Computed values

Within PBE0@PBE, the AlTaO4(001) surface in No. 12 (18.6 Å film) is found to have a computed direct band gap of 6.583 eV.
Within HSE06@PBE, a sheet of W2SSe3 in C2/m (1 layer) is found to have a computed direct band gap of 2.175 eV.